First-principles data

CaVSi2O6 in C2/c by HSE → calculated minimum vertical gap between the valence and conduction bands 3.36 eV, crystal density 3.56 g/cm3
Fr1 I3 Pb1 in Pnma, no. 62 by r2SCAN+rVV10 → V/N 45.5 Å3/atom
C2 Hf1 Mo1 in Pnma, no. 62 by r²SCAN → crystal density 10.76 g/cm3, energy relative to the most stable decomposition products 142 meV per atom, E_coh 7.29 eV/atom, density of states at the Fermi level 0.24 per eV per atom
Sc3 Sn1 in Pm3̄m, no. 221 by GGA-PBE → V/N 23.1 Å3/atom
Br4 Mn1 Rb1 in R3̄, no. 148 by GGA-PBE → net spin moment 0.67 μB/atom
Cs2 F4 Li1 Na1 in Amm2, no. 38 by a learned potential → energy of the lowest competing structure from a structure search relative to this crystal (both relaxed with an MLIP only) -48 meV per atom
Cr1 O4 V1 in Pnma, no. 62 by r2SCAN+U → crystal density 4.01 g/cm3, energy relative to the most stable decomposition products -1 meV per atom
Cd1 Cl1 O2 Tl1 in P2₁/m, no. 11, nonmagnetic calculation by rev-vdW-DF2 → ΔHf -0.87 eV/atom
CeIrGe2 in Cmcm by r²SCAN → max. atomic moment 0.92 μ_B, magnitude of the spin polarization at the Fermi level 0.0 %
F5 Rb1 Si1 in Pna2₁, no. 33 by PBE0 → calculated VBM–CBM gap 10.30 eV
Cd2 Na1 in I4/mmm, no. 139 by r²SCAN → ΔHf -0.06 eV/atom [lab value: Cd2 Na1 (Fd-3m): formation enthalpy = -0.123 eV/atom (298 K)]
La1 Ni4 Sc1 in F4̄3m, no. 216 by GGA-PBEsol → crystal density 7.98 g/cm3, density of states at the Fermi level 0.41 per eV per atom